Simulation summary

fcc Fe (Fm$\bar{3}$m)
functional: DFT-r2SCAN
remark: not the ground state
magnetic moment: 2.8 μ_B/atom
expt.: Fe (fcc, Fm-3m): saturation moment per atom = 2.5 μB (film, metastable fcc, epitaxial, high-spin, lattice constant 3.65 A)

LiAg$_{2}$Cl$_{2}$Br (P3m1)
functional: PET-OMat-S (machine-learned potential)
heat of formation: -0.9 eV atom⁻¹

H$_{4}$MnO$_{2}$BrCl (Cm)
functional: RPBE
remark: doubtful
electron band mass: 2.19 m_0

tetragonal ZrO$_{2}$, yttrium-on-zirconium substitution (Y$_\text{Zr}$), substituted fraction x = 1/8
functional: DFT-PBEsol
calculated largest spacing between adjacent energy levels near the Fermi level: 4.078 eV
calculated HOMO-LUMO energy gap ΔE$_{HL}$: 0.000 eV
expt.: undoped ZrO2 (tetragonal, P42/nmc): band gap = 5.8 eV

NbTa$_{2}$N$_{3}$ (P3), neutral niobium vacancy (V$_\text{Nb}$) (6-fold site), 36-atom cell, chemical potentials of the pure elements
functional: DFT-r2SCAN
energy of formation: 4.0 eV

LiSbS2 (C2/c), (001) surface, 8.2 Å film
functional: DFT-PBEsol
calculated energy band gap: 0.5 eV

NaH$_{3}$SeO$_{5}$ (Cc)
functional: DFT-PBEsol
θ$_{D}$ from the mean sound velocity: 307.7 K

HfZrGeTiO$_{8}$ (I$\bar{4}$)
functional: DFT-PBE
hole effective mass (harmonic mean over directions): 2.101 m_0

Bi$_{2}$Pb$_{3}$Sb$_{4}$Te$_{12}$, 2D sheet
functional: DFT-r2SCAN
remark: doubtful
hole effective mass (harmonic mean over directions): 0.395 m_0

SnCu$_{2}$Mg$_{2}$Sb(100) (Pmn2$_{1}$), 4.3-Å-thick slab
functional: DFT-r2SCAN
specific surface energy: 0.9 J/m²

H4FeMnO4 (P2/m), Ga substituting for Mn, 1 in 4
functional: rVV10
remark: not the ground state
net spin magnetic moment per cell: 30.07 Bohr magnetons
largest atomic spin magnetic moment: 4.158 Bohr magnetons

WCoP(001) (Pnma), 13.4-Å-thick slab
functional: DFT-r2SCAN
electron work function: 4.3 eV